Q: What does HISS give for cubic IrMn2Si(110) surface (F-43m) (d_slab = 6.1 Å)?
A: The DOS within ~0.2 eV of EF is 0.325 states/eV per atom, the near-EF spin polarization is -15.02 % and the maximum local spin moment is 4.217 μB.

Task: estimate the r²SCAN+rVV10 result for orthorhombic CrW(001) surface (Imma) (d_slab = 17.0 Å).
Answer: DOS within ~0.2 eV of EF 0.626 states/eV per atom

Q: What does DFT-PBEsol give for hexagonal Al3MnSi2Y3(10-10) surface (P-62m) (d_slab = 5.9 Å) (remark: not the ground state)?
A: The DOS within ~0.2 eV of EF is 0.768 states/eV per atom, the near-EF spin polarization is -42.66 % and the maximum local spin moment is 2.633 μB.

Q: What does HISS give for a (110) slab of MoO2 (approx. thickness 10 Å, Se instead of the outermost O)?
A: The DOS within ~0.2 eV of EF is 0.343 states/eV per atom.

Q: What does DFT-HSE06 give for rhombohedral AlCoCu2 (R3m)?
A: The DOS within ~0.2 eV of EF is 0.254 states/eV per atom, the near-EF spin polarization is -20.48 % and the maximum local spin moment is 1.851 μB.

Task: estimate the PBEsol+SOC result for monoclinic Al3Ga8(100) surface (C2/m) (d_slab = 4.3 Å) (remark: doubtful).
Answer: DOS within ~0.2 eV of EF 0.480 states/eV per atom

Q: What does r²SCAN+rVV10 give for δ′-NTi2(101) surface (I41/amd) (d_slab = 14.9 Å)?
A: The DOS within ~0.2 eV of EF is 0.643 states/eV per atom.

Q: What does DFT-r2SCAN give for hexagonal Au5Sc(10-10) surface (P-62m) (d_slab = 17.3 Å)?
A: The DOS within ~0.2 eV of EF is 0.474 states/eV per atom.

Task: estimate the DFT-PBEsol result for hexagonal Ge2PdY3Zn3(10-10) surface (P-62m) (d_slab = 5.9 Å).
Answer: DOS within ~0.2 eV of EF 0.646 states/eV per atom

Q: What does DFT-PBEsol give for a (111) slab of Rh3Ti (approx. thickness 13 Å, Ir instead of the outermost Rh)?
A: The DOS within ~0.2 eV of EF is 1.022 states/eV per atom.

Q: What does vdW-DF3-opt1 give for cubic BiIrSc(110) surface (F-43m) (d_slab = 9.0 Å)?
A: The DOS within ~0.2 eV of EF is 0.820 states/eV per atom.

Task: estimate the DFT-r2SCAN result for tetragonal MoTa3W4(110) surface (P4/mmm) (d_slab = 11.3 Å).
Answer: DOS within ~0.2 eV of EF 0.647 states/eV per atom

Task: estimate the OFR2 result for monoclinic AgInSn3(110) surface (C2/m) (d_slab = 12.7 Å).
Answer: DOS within ~0.2 eV of EF 0.398 states/eV per atom

Q: What does TASK give for an ultrathin sheet of monoclinic S2Se2VZr (P2/m) (1 layer thick)?
A: The DOS within ~0.2 eV of EF is 0.318 states/eV per atom, the near-EF spin polarization is 80.94 % and the maximum local spin moment is 1.541 μB.

Task: estimate the DFT-PBEsol result for cubic MgNi2Zr(110) surface (Fm-3m) (d_slab = 8.7 Å).
Answer: DOS within ~0.2 eV of EF 0.716 states/eV per atom

Task: estimate the r²SCAN+SOC result for the (100) surface of Ca2Rh (I4/mcm) (10.4 Å film).
Answer: DOS within ~0.2 eV of EF 0.515 states/eV per atom